DFT results

WFe2B3 (space group Cmcm) by PBE -> D(E) averaged from about 0.4 eV below to about 0.4 eV above E<sub>F</sub> 0.746 states/eV per atom, total energy with respect to the Amm2-ordered phase 12.23 meV atom⁻¹
RbAu3S2 (space group C2/m) by HSE06@PBE -> theoretical minimum direct band gap 2.378 eV
Bi<sub>2</sub>Se<sub>2</sub>Te, freestanding sheet by r2SCAN -> EA 4.5 eV
Cd<sub>3</sub>Se<sub>2</sub>Te (space group #156), +1% equibiaxial strain in (0001) by MACE-MPA-0+D3(BJ) (machine-learned potential) -> V/N 31 Å³ per atom
Ba<sub>4</sub>FeNiO<sub>8</sub> (space group #7) by PBE -> D(E) averaged from about 0.4 eV below to about 0.4 eV above E<sub>F</sub> 0.336 states/eV per atom, spin polarization around the Fermi energy 51.32 %, highest spin moment of any atom 2.446 μB
WMo<sub>2</sub> (space group #69) by PBEsol -> longest center-to-vertex distance in the Mo coordination polyhedron 2.720 Å
titanium orthosilicate (space group #65) by SCAN -> V/N 9 Å³ per atom
In (space group I4/mmm) by PET-OMat-S (machine-learned potential) -> single-crystal elastic constant C11 55.62 GPa, single-crystal elastic constant C12 17.81 GPa, single-crystal elastic constant C13 31.16 GPa, single-crystal elastic constant C33 48.34 GPa, single-crystal elastic constant C44 22.05 GPa [measured: C11 44.5 GPa (single crystal, 293 K), C12 39.44 GPa (tetragonal), C13 41.5 GPa (tetragonal, single crystal), C33 44.4 GPa (single crystal, 293 K), C44 6.51 GPa (single crystal, 300 K)]
LaRu<sub>2</sub>P<sub>2</sub> (space group #139), -2.4% equibiaxial strain in (110) by WC -> D(E) averaged from about 0.2 eV below to about 0.2 eV above E<sub>F</sub> 0.507 states/eV per atom, strain-induced change in total energy 18.09 meV atom⁻¹, mean in-plane stress (negative in compression) -6.979 GPa
SbB3N4 (space group P-6m2) by r2SCAN -> D(E) averaged from about 0.2 eV below to about 0.2 eV above E<sub>F</sub> 0.282 states/eV per atom
CrMnO<sub>3</sub> (space group #148) by RPBE -> D(E) averaged from about 0.2 eV below to about 0.2 eV above E<sub>F</sub> 0.555 states/eV per atom, spin polarization around the Fermi energy 92.28 %, highest spin moment of any atom 3.518 μB
NaCl-type zinc sulfide by r2SCAN -> D<sub>calc</sub> 4.984 g/cm3, average nearest-neighbor distance 2.532 Å, unit-cell parameter a 5.064 Å, minimum distance from Zn to any other atom 2.532 Å [measured: ZnS (α, hexagonal, P63mc): density 3.98 g/cm³]